DFT results

BiAuTe (P213), (110) facet by r2SCAN -> electron work function 4.81 eV
CaTi6C3O6 (P-31m), (2-1-12) facet by r2SCAN -> electron work function 3.50 eV